Calculated properties

1. GeO4Ti (#119), (100) slab, d_slab = 5.6 Å: PBEsol+DMFT largest local d moment surviving at long times in the paramagnet 0.000 μB, largest instantaneous d-electron local moment 1.168 μB
2. MgCoNi2N (magnesium cobalt nickel nitride) (#123), neutral nitrogen vacancy (VN), 30-atom supercell: PBEsol+DMFT largest local d moment surviving at long times in the paramagnet 1.003 μB, largest instantaneous d-electron local moment 1.597 μB